Relaxed structures from a DFT study of these cases:
- a 2-atom Sb cluster on α-cristobalite SiO2(101) with 2.4 OSiMe3 and 2.4 OH per nm²
- a single Sb adatom on α-cristobalite SiO2(101) with 2.4 OSiMe3 and 2.4 OH per nm²
- a 3-atom Sb cluster on α-cristobalite SiO2(101) with 2.4 OSiMe3 and 2.4 OH per nm²
- a 4-atom Sb cluster on α-cristobalite SiO2(101) with 2.4 OSiMe3 and 2.4 OH per nm²
- a 5-atom Sb cluster on α-cristobalite SiO2(101) with 2.4 OSiMe3 and 2.4 OH per nm²
- a 6-atom Sb cluster on α-cristobalite SiO2(101) with 2.4 OSiMe3 and 2.4 OH per nm²

They can include metastable forms and reference structures, such as a clean host or a free molecule. Learned potentials proposed many of the starting structures, and made any amorphous part.

A slab (C12H48O64Sb6Si36), relaxed in r2SCAN+rVV10 with the first 40 atoms held:
166
Lattice="12.8567 0 0 -2.0524 12.6918 0 0 0 30.6" pbc="T T F"
H 7.08 2.814 2
H 3.353 5.987 2
H -0.375 9.16 2
H 8.755 12.333 2
H 1.73 0.184 2.474
H 10.859 3.357 2.474
H 7.132 6.53 2.474
H 3.405 9.703 2.474
O 5.86 1.102 3.332
O 2.133 4.275 3.332
O 11.262 7.448 3.332
O 7.535 10.621 3.332
Si 6.589 2.542 3.355
Si 2.862 5.715 3.355
Si -0.866 8.888 3.355
Si 8.264 12.061 3.355
Si 2.254 0.294 3.843
O 9.266 0.518 3.774
Si 11.383 3.467 3.843
O 5.539 3.691 3.774
Si 7.656 6.64 3.843
O 1.812 6.864 3.774
Si 3.929 9.813 3.843
O 10.942 10.037 3.774
O 0 2.816 3.898
O 9.129 5.989 3.898
O 5.402 9.162 3.898
O 1.675 12.335 3.898
Si 5.232 0.017 4.345
O 2.383 1.84 4.29
Si 1.505 3.19 4.345
O 11.512 5.013 4.29
Si 10.634 6.363 4.345
O 7.785 8.186 4.29
Si 6.907 9.536 4.345
O 4.058 11.358 4.29
O 7.806 2.577 4.414
O 4.078 5.75 4.414
O 0.351 8.923 4.414
O 9.48 12.096 4.414
Si 9.103 1.722 4.835
Si 5.377 4.891 4.848
Si 1.649 8.069 4.84
O 10.41 2.671 4.867
O 6.681 5.845 4.867
O 2.957 9.016 4.866
Si 10.778 11.235 4.855
O -0.774 12.191 4.866
O 5.28 0.64 5.834
O 1.521 3.802 5.85
O 10.673 7.001 5.828
O 6.939 10.155 5.844
O 8.879 1.118 6.309
O 5.186 4.295 6.337
O 1.432 7.486 6.325
O 10.589 10.639 6.345
O 9.619 5.072 7.233
O 2.129 11.418 7.244
Si 4.846 0.198 7.323
O 0.493 1.895 7.314
Si 10.254 6.558 7.322
O 5.889 8.231 7.265
Si 6.517 9.718 7.341
Si 1.128 3.379 7.362
O 11.103 0.57 7.637
Si 9.607 1.158 7.746
O 7.383 3.77 7.734
O 3.644 6.942 7.661
Si 5.871 4.328 7.801
Si 2.147 7.532 7.77
O -0.1 10.101 7.78
Si -1.611 10.67 7.826
O 3.742 1.229 7.889
O 9.144 7.573 7.906
O 5.406 10.73 7.939
O 0.03 4.391 7.986
O 6.125 0.248 8.303
Si 12.551 0.881 8.292
O 9.701 2.67 8.318
O 2.425 3.444 8.322
Si 8.884 4.062 8.264
O 11.547 6.615 8.283
Si 5.111 7.231 8.272
O 7.785 9.771 8.336
Si 1.397 10.428 8.302
O 5.923 5.839 8.386
O 2.222 9.037 8.366
O -1.544 12.184 8.401
O 8.738 0.244 8.741
O 5.009 3.394 8.791
O 1.294 6.604 8.764
O 10.359 9.751 8.811
Si 5.323 12.071 8.845
Si 3.646 2.525 8.853
Si -0.074 5.75 8.862
Si 9.008 8.864 8.878
O 12.428 1.471 9.798
O 8.926 4.649 9.774
O 5.047 7.832 9.778
O 1.429 11.056 9.798
H 12.045 2.345 9.916
H 4.658 8.703 9.906
H 1.071 11.94 9.93
H 8.417 5.44 9.974
O 3.392 2.01 10.353
O -0.299 5.421 10.42
O 8.734 8.364 10.373
O 5.134 11.696 10.396
H 0.078 8.531 10.503
H 7.67 2.15 10.682
H 11.223 8.242 10.822
H 5.975 1.74 10.96
C -0.634 8.159 11.245
H 9.881 0.306 11.283
H 3.883 4.959 11.263
H 6.84 6.063 11.287
H 6.386 9.882 11.329
C 6.977 1.684 11.388
H 0.915 3.603 11.386
H 2.267 6.778 11.616
Si -0.179 6.428 11.748
H 5.235 3.966 11.807
Si 5.432 12.62 11.757
Si 3.163 2.65 11.876
Si 8.069 8.125 11.87
H 0.816 1.96 12.023
C 4.185 4.203 11.992
H 8.394 5.617 12.04
C 1.34 2.914 12.117
C 7.575 6.338 12.052
H -0.576 8.834 12.103
C 6.535 9.147 12.119
C 7.257 12.632 12.14
H 5.65 8.511 12.152
H 6.994 2.29 12.299
C 1.562 6.483 12.398
H 7.654 11.657 12.423
H 10.513 5.629 12.653
H 1.893 5.534 12.816
H 3.382 11.755 12.807
H 3.305 0.415 12.931
H 9.495 0.629 12.97
H 4.114 4.655 12.985
C 11.543 5.674 13.013
H 7.064 6.226 13.014
H 9.621 9.672 13.002
H 4.82 1.3 13.148
C 3.736 1.401 13.124
H 1.143 3.308 13.119
H 10.223 8.02 13.133
C 9.323 8.63 13.15
H 6.602 9.682 13.068
C 4.425 11.847 13.114
H 11.865 4.65 13.222
H 1.621 7.235 13.191
H 4.789 10.846 13.347
H 11.555 6.223 13.958
H 4.455 12.44 14.031
H 3.409 1.709 14.122
H 8.877 8.548 14.145
Sb 11.219 2.166 15.179
Sb 8.292 2.302 15.586
Sb 8.727 4.927 15.699
Sb 0.944 1.451 16.409
Sb 1.308 4.101 16.428
Sb 11.272 4.165 16.972

A slab (C12H48O64Sb6Si36), relaxed in r2SCAN+rVV10 with the first 40 atoms held:
166
Lattice="12.8567 0 0 -2.0524 12.6918 0 0 0 30.6" pbc="T T F"
H 7.08 2.814 2
H 3.353 5.987 2
H -0.375 9.16 2
H 8.755 12.333 2
H 1.73 0.184 2.474
H 10.859 3.357 2.474
H 7.132 6.53 2.474
H 3.405 9.703 2.474
O 5.86 1.102 3.332
O 2.133 4.275 3.332
O 11.262 7.448 3.332
O 7.535 10.621 3.332
Si 6.589 2.542 3.355
Si 2.862 5.715 3.355
Si -0.866 8.888 3.355
Si 8.264 12.061 3.355
Si 2.254 0.294 3.843
O 9.266 0.518 3.774
Si 11.383 3.467 3.843
O 5.539 3.691 3.774
Si 7.656 6.64 3.843
O 1.812 6.864 3.774
Si 3.929 9.813 3.843
O 10.942 10.037 3.774
O 0 2.816 3.898
O 9.129 5.989 3.898
O 5.402 9.162 3.898
O 1.675 12.335 3.898
Si 5.232 0.017 4.345
O 2.383 1.84 4.29
Si 1.505 3.19 4.345
O 11.512 5.013 4.29
Si 10.634 6.363 4.345
O 7.785 8.186 4.29
Si 6.907 9.536 4.345
O 4.058 11.358 4.29
O 7.806 2.577 4.414
O 4.078 5.75 4.414
O 0.351 8.923 4.414
O 9.48 12.096 4.414
Si 9.103 1.722 4.836
Si 5.377 4.891 4.849
Si 1.649 8.069 4.841
O 10.411 2.671 4.868
O 6.682 5.846 4.868
O 2.957 9.017 4.867
Si 10.778 11.235 4.856
O -0.774 12.192 4.868
O 5.291 0.638 5.834
O 10.674 7.004 5.827
O 6.938 10.151 5.847
O 1.519 3.805 5.85
O 8.878 1.123 6.311
O 5.181 4.295 6.337
O 1.432 7.486 6.327
O 10.588 10.639 6.347
O 9.621 5.075 7.233
O 2.139 11.411 7.241
Si 4.855 0.192 7.321
O 0.5 1.894 7.313
Si 10.259 6.559 7.322
O 5.895 8.228 7.28
Si 6.523 9.716 7.348
Si 1.132 3.38 7.363
O 11.103 0.58 7.635
Si 9.607 1.165 7.747
O 7.382 3.769 7.727
O 3.643 6.942 7.666
Si 5.869 4.324 7.8
Si 2.145 7.529 7.773
O -0.098 10.106 7.781
Si -1.61 10.672 7.827
O 3.742 1.222 7.871
O 9.146 7.57 7.908
O 0.03 4.383 7.998
O 5.411 10.725 7.95
O 6.127 0.243 8.312
Si 12.552 0.884 8.291
O 9.697 2.674 8.328
O 2.431 3.441 8.322
Si 8.88 4.066 8.262
O 11.55 6.614 8.284
Si 5.111 7.226 8.281
O 7.793 9.771 8.339
Si 1.401 10.427 8.3
O 5.921 5.833 8.392
O 2.219 9.032 8.374
O -1.547 12.185 8.403
O 8.743 0.244 8.74
Si 3.649 2.512 8.842
O 5.013 3.381 8.788
O 1.294 6.596 8.767
O 10.366 9.746 8.814
Si -0.076 5.745 8.87
Si 9.014 8.861 8.882
Si 5.33 12.07 8.852
O 12.43 1.475 9.797
O 8.909 4.661 9.77
O 5.045 7.82 9.79
O 1.437 11.061 9.794
H 12.051 2.351 9.915
H 4.654 8.689 9.924
H 1.092 11.95 9.927
H 8.435 5.478 9.952
O 3.397 1.977 10.336
O -0.31 5.428 10.43
O 8.739 8.352 10.374
O 5.156 11.708 10.408
H 0.127 8.546 10.51
H 7.712 2.184 10.664
H 6.021 1.762 10.947
H 11.275 8.265 10.851
H 3.933 4.905 11.246
H 9.938 0.303 11.261
C -0.577 8.174 11.26
C 7.025 1.714 11.372
H 0.947 3.617 11.367
H 6.389 9.87 11.364
H 6.912 6.046 11.473
H 2.324 6.695 11.458
Si -0.12 6.438 11.75
Si 5.485 12.655 11.748
H 5.267 3.897 11.809
Si 3.169 2.612 11.86
Si 8.121 8.157 11.898
H 0.811 1.975 12.001
C 4.218 4.148 11.981
C 1.355 2.917 12.097
H 8.54 5.669 12.084
H -0.502 8.845 12.12
C 6.555 9.13 12.148
C 7.311 12.645 12.122
C 7.701 6.361 12.165
H 5.686 8.47 12.17
H 7.039 2.321 12.282
C 1.658 6.481 12.298
H 7.688 11.662 12.404
H 1.984 5.554 12.768
H 10.611 5.704 12.79
H 3.446 11.791 12.829
H 3.3 0.36 12.871
H 9.698 9.772 12.903
H 9.568 0.637 12.951
H 4.141 4.607 12.97
H 1.784 7.287 13.028
C 3.717 1.344 13.1
H 4.801 1.252 13.145
H 1.162 3.315 13.098
C 11.661 5.723 13.088
H 10.282 8.126 13.148
C 9.388 8.748 13.127
H 6.602 9.659 13.102
C 4.491 11.9 13.124
H 7.286 6.253 13.172
H 11.964 4.694 13.296
H 4.867 10.904 13.356
H 11.742 6.291 14.018
H 4.526 12.494 14.041
H 3.365 1.625 14.097
H 8.952 8.745 14.13
Sb 2.138 9.542 15.34
Sb 4.134 6.377 15.568
Sb 1.191 4.105 16.133
Sb 4.687 9.215 16.092
Sb 1.755 6.946 16.675
Sb 3.743 3.728 16.814

A slab (C12H48O64Sb6Si36), relaxed in r2SCAN+rVV10 with the first 40 atoms held:
166
Lattice="12.8567 0 0 -2.0524 12.6918 0 0 0 30.6" pbc="T T F"
H 7.08 2.814 2
H 3.353 5.987 2
H -0.375 9.16 2
H 8.755 12.333 2
H 1.73 0.184 2.474
H 10.859 3.357 2.474
H 7.132 6.53 2.474
H 3.405 9.703 2.474
O 5.86 1.102 3.332
O 2.133 4.275 3.332
O 11.262 7.448 3.332
O 7.535 10.621 3.332
Si 6.589 2.542 3.355
Si 2.862 5.715 3.355
Si -0.866 8.888 3.355
Si 8.264 12.061 3.355
Si 2.254 0.294 3.843
O 9.266 0.518 3.774
Si 11.383 3.467 3.843
O 5.539 3.691 3.774
Si 7.656 6.64 3.843
O 1.812 6.864 3.774
Si 3.929 9.813 3.843
O 10.942 10.037 3.774
O 0 2.816 3.898
O 9.129 5.989 3.898
O 5.402 9.162 3.898
O 1.675 12.335 3.898
Si 5.232 0.017 4.345
O 2.383 1.84 4.29
Si 1.505 3.19 4.345
O 11.512 5.013 4.29
Si 10.634 6.363 4.345
O 7.785 8.186 4.29
Si 6.907 9.536 4.345
O 4.058 11.358 4.29
O 7.806 2.577 4.414
O 4.078 5.75 4.414
O 0.351 8.923 4.414
O 9.48 12.096 4.414
Si 9.104 1.724 4.831
Si 5.377 4.892 4.846
Si 1.647 8.067 4.842
O 10.411 2.672 4.866
O 6.681 5.846 4.866
O 2.956 9.015 4.867
Si 10.778 11.234 4.857
O -0.774 12.19 4.866
O 5.278 0.627 5.839
O 1.534 3.803 5.846
O 10.688 7.007 5.828
O 6.913 10.158 5.846
O 8.884 1.124 6.305
O 5.192 4.291 6.333
O 1.421 7.48 6.326
O 10.592 10.638 6.349
O 9.644 5.057 7.19
Si 4.862 0.186 7.333
O 0.551 1.87 7.312
Si 10.273 6.544 7.317
O 5.872 8.233 7.267
Si 6.51 9.716 7.348
O 2.152 11.402 7.28
Si 1.157 3.366 7.356
O 11.133 0.592 7.604
O 3.631 6.917 7.647
Si 9.633 1.164 7.729
O 7.402 3.784 7.727
Si 5.886 4.327 7.792
Si 2.136 7.51 7.772
O -0.095 10.096 7.781
Si -1.61 10.655 7.832
O 3.754 1.213 7.898
O 9.153 7.542 7.914
O 0.044 4.363 7.976
O 5.417 10.718 7.999
Si 8.909 4.069 8.241
O 6.154 0.254 8.297
Si 12.575 0.877 8.284
O 9.716 2.672 8.316
O 2.458 3.449 8.309
O 11.554 6.582 8.296
Si 5.093 7.221 8.262
O 7.802 9.756 8.309
Si 1.401 10.406 8.319
O 5.921 5.838 8.38
O 2.221 9.011 8.373
O -1.551 12.164 8.42
O 8.782 0.232 8.718
Si 3.669 2.518 8.846
O 5.04 3.375 8.778
O 1.291 6.581 8.776
O 10.367 9.719 8.812
Si -0.068 5.71 8.87
Si 9.008 8.842 8.873
Si 5.352 12.092 8.861
O 8.975 4.691 9.736
O 12.438 1.485 9.782
O 5.011 7.819 9.769
O 1.424 11.003 9.827
H 12.064 2.365 9.882
H 8.436 5.463 9.933
H 4.567 8.662 9.897
H 1.037 11.868 9.994
O 3.413 2.027 10.354
O -0.291 5.323 10.412
O 8.698 8.355 10.367
O 5.184 11.815 10.436
H 7.995 2.264 10.553
H -0.02 8.403 10.77
H 6.286 1.961 10.874
H 3.437 5.101 10.911
H 11.098 8.095 10.868
H 6.648 6.073 10.966
H 10.113 0.342 11.118
H 6.286 9.872 11.175
C 7.292 1.865 11.288
H 4.986 4.386 11.368
C -0.812 7.973 11.391
H 0.802 3.389 11.546
Si 7.718 0.098 11.71
C 3.939 4.488 11.664
Si 3.197 2.788 11.821
Si -0.397 6.209 11.824
C 7.276 6.306 11.83
Si 7.895 8.062 11.789
H 8.061 5.554 11.928
C 6.458 9.22 12.03
C 7.506 12.674 11.987
H 1.007 1.72 12.067
H 2.007 6.725 12.111
H 7.36 2.508 12.17
C 1.379 2.739 12.206
H 5.538 8.661 12.212
H 7.845 11.66 12.204
H 10.233 5.258 12.319
H -0.866 8.576 12.305
H 3.911 5.034 12.608
H 6.632 6.205 12.709
C 1.23 6.258 12.719
H 9.836 0.613 12.836
C 11.189 5.313 12.843
H 6.644 9.854 12.898
H 5.184 1.848 12.972
H 11.53 4.287 13.01
H 1.579 5.276 13.031
H 3.647 12.18 12.954
H 3.783 0.78 13.124
C 4.105 1.825 13.119
H 1.182 3.035 13.24
H 9.936 7.669 13.168
C 9.085 8.348 13.183
H 9.469 9.371 13.155
C 4.713 12.189 13.19
H 5.001 11.174 13.468
H 1.107 6.869 13.619
Sb -0.996 11.453 13.591
H 11.031 5.774 13.82
Sb 1.548 10.181 13.884
H 6.914 0.147 14.056
H 3.893 2.236 14.109
H 8.571 8.218 14.14
Sb -0.726 9.174 15.3
Sb 1.64 0.463 15.871
Sb 2.138 11.908 16.142
Sb -0.119 10.875 17.557

A slab (C12H48O64Sb6Si36), relaxed in r2SCAN+rVV10 with the first 40 atoms held:
166
Lattice="12.8567 0 0 -2.0524 12.6918 0 0 0 30.6" pbc="T T F"
H 7.08 2.814 2
H 3.353 5.987 2
H -0.375 9.16 2
H 8.755 12.333 2
H 1.73 0.184 2.474
H 10.859 3.357 2.474
H 7.132 6.53 2.474
H 3.405 9.703 2.474
O 5.86 1.102 3.332
O 2.133 4.275 3.332
O 11.262 7.448 3.332
O 7.535 10.621 3.332
Si 6.589 2.542 3.355
Si 2.862 5.715 3.355
Si -0.866 8.888 3.355
Si 8.264 12.061 3.355
Si 2.254 0.294 3.843
O 9.266 0.518 3.774
Si 11.383 3.467 3.843
O 5.539 3.691 3.774
Si 7.656 6.64 3.843
O 1.812 6.864 3.774
Si 3.929 9.813 3.843
O 10.942 10.037 3.774
O 0 2.816 3.898
O 9.129 5.989 3.898
O 5.402 9.162 3.898
O 1.675 12.335 3.898
Si 5.232 0.017 4.345
O 2.383 1.84 4.29
Si 1.505 3.19 4.345
O 11.512 5.013 4.29
Si 10.634 6.363 4.345
O 7.785 8.186 4.29
Si 6.907 9.536 4.345
O 4.058 11.358 4.29
O 7.806 2.577 4.414
O 4.078 5.75 4.414
O 0.351 8.923 4.414
O 9.48 12.096 4.414
Si 9.104 1.722 4.836
Si 5.376 4.892 4.847
Si 1.649 8.069 4.839
O 10.411 2.672 4.867
O 6.682 5.845 4.867
O 2.957 9.016 4.866
Si 10.778 11.235 4.855
O -0.774 12.191 4.866
O 5.286 0.632 5.838
O 10.67 7.003 5.827
O 6.937 10.151 5.846
O 1.518 3.801 5.852
O 8.886 1.121 6.311
O 5.178 4.294 6.332
O 1.432 7.484 6.323
O 10.59 10.639 6.346
O 9.633 5.06 7.225
O 2.143 11.393 7.238
Si 4.854 0.176 7.324
O 0.511 1.877 7.309
Si 10.262 6.548 7.32
O 5.904 8.213 7.266
Si 6.524 9.703 7.343
Si 1.138 3.365 7.364
O 11.11 0.581 7.647
Si 9.61 1.157 7.75
O 7.388 3.769 7.704
O 3.649 6.938 7.651
Si 5.874 4.316 7.791
Si 2.15 7.518 7.766
O -0.097 10.098 7.778
Si -1.609 10.664 7.827
O 3.743 1.198 7.891
O 9.151 7.552 7.921
O 0.035 4.359 8.011
O 5.41 10.706 7.951
O 6.13 0.223 8.31
Si 12.563 0.878 8.297
O 9.688 2.665 8.336
O 2.442 3.427 8.314
Si 8.88 4.061 8.255
O 11.561 6.599 8.271
Si 5.115 7.218 8.271
O 7.796 9.759 8.33
Si 1.402 10.415 8.301
O 5.918 5.822 8.391
O 2.215 9.018 8.376
O -1.546 12.173 8.411
O 8.746 0.227 8.733
Si 3.659 2.502 8.845
O 5.027 3.361 8.772
O 1.305 6.574 8.752
O 10.365 9.736 8.81
Si 5.334 12.053 8.85
Si -0.069 5.733 8.866
Si 9.014 8.851 8.882
O 12.457 1.478 9.801
O 8.896 4.664 9.76
O 5.043 7.82 9.776
O 1.439 11.05 9.794
H 12.084 2.357 9.916
H 8.437 5.492 9.928
H 4.654 8.692 9.902
H 1.078 11.932 9.928
O 3.416 1.998 10.35
O -0.303 5.439 10.431
O 8.727 8.356 10.376
H 0.03 8.546 10.377
O 5.165 11.689 10.407
H 7.786 2.156 10.669
H 6.086 1.756 10.93
H 11.218 8.245 10.858
H 3.986 4.964 11.11
C -0.604 8.192 11.194
H 9.976 0.231 11.255
H 2.34 6.836 11.304
C 7.084 1.696 11.37
H 1.003 3.686 11.399
H 6.365 9.83 11.434
H 5.337 3.966 11.649
H 7.01 5.987 11.557
Si -0.077 6.488 11.717
Si 5.518 12.629 11.744
Si 3.244 2.701 11.854
C 4.301 4.237 11.863
Si 8.148 8.15 11.915
H -0.481 8.902 12.017
H 0.894 2.055 12.062
C 1.434 3.002 12.131
H 8.682 5.689 12.08
H 5.7 8.361 12.143
C 7.343 12.58 12.115
C 7.817 6.342 12.206
C 1.723 6.59 12.171
C 6.542 9.054 12.178
H 7.092 2.306 12.278
H 7.697 11.585 12.387
H 2.106 5.671 12.614
H 4.281 4.738 12.835
H 3.469 11.811 12.848
H 9.62 0.559 12.95
H 10.725 5.723 12.88
H 1.851 7.392 12.904
H 9.702 9.832 12.866
H 3.362 0.506 12.984
H 4.906 1.355 13.126
C 3.825 1.485 13.133
H 1.263 3.416 13.129
C 11.785 5.796 13.128
H 10.324 8.204 13.13
C 9.416 8.805 13.111
C 4.519 11.898 13.133
H 7.461 6.217 13.234
H 6.552 9.528 13.163
H -0.72 4.793 13.383
H 4.881 10.897 13.371
H -0.975 6.422 14.02
H 4.578 12.508 14.039
H 3.537 1.834 14.129
H 8.998 8.81 14.122
Sb 3.448 8.64 15.254
Sb -0.135 9.743 15.37
Sb 2.74 4.993 15.8
Sb 2.06 11.151 15.934
Sb 4.982 6.348 16.299
Sb 1.385 7.502 16.541

A slab (C12H48O64Sb6Si36), relaxed in r2SCAN+rVV10 with the first 40 atoms held:
166
Lattice="12.8567 0 0 -2.0524 12.6918 0 0 0 30.6" pbc="T T F"
H 7.08 2.814 2
H 3.353 5.987 2
H -0.375 9.16 2
H 8.755 12.333 2
H 1.73 0.184 2.474
H 10.859 3.357 2.474
H 7.132 6.53 2.474
H 3.405 9.703 2.474
O 5.86 1.102 3.332
O 2.133 4.275 3.332
O 11.262 7.448 3.332
O 7.535 10.621 3.332
Si 6.589 2.542 3.355
Si 2.862 5.715 3.355
Si -0.866 8.888 3.355
Si 8.264 12.061 3.355
Si 2.254 0.294 3.843
O 9.266 0.518 3.774
Si 11.383 3.467 3.843
O 5.539 3.691 3.774
Si 7.656 6.64 3.843
O 1.812 6.864 3.774
Si 3.929 9.813 3.843
O 10.942 10.037 3.774
O 0 2.816 3.898
O 9.129 5.989 3.898
O 5.402 9.162 3.898
O 1.675 12.335 3.898
Si 5.232 0.017 4.345
O 2.383 1.84 4.29
Si 1.505 3.19 4.345
O 11.512 5.013 4.29
Si 10.634 6.363 4.345
O 7.785 8.186 4.29
Si 6.907 9.536 4.345
O 4.058 11.358 4.29
O 7.806 2.577 4.414
O 4.078 5.75 4.414
O 0.351 8.923 4.414
O 9.48 12.096 4.414
Si 9.104 1.724 4.832
Si 5.377 4.892 4.849
Si 1.648 8.069 4.841
O 10.412 2.67 4.866
O 6.682 5.845 4.866
O 2.957 9.015 4.866
Si 10.778 11.235 4.855
O -0.774 12.19 4.866
O 5.281 0.632 5.836
O 1.533 3.801 5.848
O 10.688 6.996 5.829
O 6.922 10.15 5.85
O 8.871 1.13 6.306
O 5.184 4.3 6.338
O 1.427 7.488 6.327
O 10.582 10.641 6.346
O 9.58 5.074 7.202
O 2.095 11.422 7.248
Si 4.823 0.198 7.319
O 0.476 1.891 7.291
Si 1.11 3.376 7.349
Si 10.233 6.552 7.311
O 5.839 8.242 7.265
Si 6.487 9.72 7.348
O 11.083 0.58 7.642
Si 9.59 1.174 7.744
O 3.609 6.932 7.704
O 7.358 3.77 7.77
Si 5.849 4.337 7.812
Si 2.115 7.533 7.785
O -0.127 10.099 7.804
Si -1.636 10.671 7.835
O 3.721 1.246 7.856
O 0.004 4.398 7.937
O 9.12 7.58 7.863
O 5.386 10.737 7.963
O 6.088 0.245 8.318
Si 12.536 0.889 8.285
O 9.684 2.683 8.325
O 2.384 3.439 8.339
Si 8.868 4.076 8.262
O 11.495 6.59 8.313
Si 5.083 7.238 8.287
Si 1.373 10.432 8.313
O 5.903 5.85 8.391
O 2.196 9.04 8.376
O 7.749 9.755 8.351
O -1.571 12.186 8.407
O 8.71 0.262 8.727
Si 3.618 2.522 8.843
O 4.969 3.409 8.793
O 1.241 6.614 8.771
O 10.325 9.749 8.812
Si -0.107 5.727 8.856
Si 8.984 8.847 8.866
Si 5.301 12.088 8.856
O 12.425 1.501 9.782
O 8.94 4.697 9.759
O 5.045 7.847 9.792
O 1.416 11.065 9.807
H 12.052 2.381 9.891
H 8.471 5.52 9.931
H 4.637 8.709 9.922
H 1.085 11.96 9.938
O 3.374 1.972 10.334
O 8.724 8.292 10.346
O -0.309 5.322 10.397
O 5.137 11.764 10.424
H 7.62 2.24 10.548
H -0.013 8.383 10.622
H 11.117 8.113 10.869
H 5.965 1.79 10.955
H 9.926 0.582 11.081
H 6.634 6.114 11.135
H 3.681 4.939 11.235
H 6.452 9.924 11.188
C 6.994 1.784 11.319
C -0.758 8.003 11.327
H 0.837 3.448 11.441
Si 7.587 0.061 11.715
H 5.114 4.038 11.732
Si -0.334 6.251 11.787
Si 7.994 8.075 11.821
C 9.435 0.137 11.948
Si 3.131 2.594 11.861
C 7.33 6.339 11.949
H 2.089 6.732 11.914
H 0.819 1.782 12.025
C 4.058 4.207 11.955
H 8.093 5.561 11.996
C 1.304 2.755 12.142
C 6.603 9.285 12.058
H 7.84 11.854 12.127
H 7.049 2.432 12.199
H -0.722 8.652 12.206
H 5.661 8.772 12.258
H 10.313 5.33 12.409
C 1.342 6.306 12.589
H 9.663 0.773 12.81
H 3.42 0.368 12.904
H 3.991 4.658 12.948
H 1.695 5.33 12.918
C 11.297 5.375 12.88
H 6.751 6.274 12.875
H 6.823 9.93 12.91
H 11.638 4.346 13.025
H 9.68 9.398 13.026
H 3.64 11.825 13.008
H 4.896 1.327 13.065
C 3.809 1.373 13.087
C 9.255 8.397 13.148
H 1.107 3.109 13.158
H 10.075 7.683 13.157
C 4.689 12.044 13.215
H 1.288 6.953 13.471
H 5.164 11.119 13.539
H 11.197 5.835 13.866
H 6.779 0.057 14.05
H 3.507 1.663 14.098
H 8.766 8.366 14.127
Sb -1.318 11.55 14.659
Sb 11.635 1.976 15.298
Sb 8.979 11.787 15.407
Sb 1.757 4.093 16.178
Sb 1.12 1.215 16.371
Sb 12.068 4.43 16.884
